Fe2PtAl (F-43m) by r2SCAN → reflectance trough wavelength 460 nm, reflectance R(λ_dip) 46 %
ordered LaGa0.5Al3.5 (P4mm) by r2SCAN → reflectance trough wavelength 510 nm, reflectance R(λ_dip) 57 %
NSc2SnY (P4/mmm) by r2SCAN → reflectance trough wavelength 540 nm, reflectance R(λ_dip) 32 %
B2DyRu (Pnma) by r2SCAN → reflectance trough wavelength 440 nm, reflectance R(λ_dip) 42 %
AgBiSn2Te4 (P2/m) by r2SCAN+rVV10 → reflectance trough wavelength 540 nm, reflectance R(λ_dip) 60 %
NbPt2 (Immm) by r2SCAN → reflectance trough wavelength 560 nm, reflectance R(λ_dip) 52 %
IrPt2Sn3Y3 (P-62m) by r2SCAN → reflectance trough wavelength 460 nm, reflectance R(λ_dip) 43 %
Ir3PdSc4 (P4/mmm) by r2SCAN → reflectance trough wavelength 410 nm, reflectance R(λ_dip) 29 %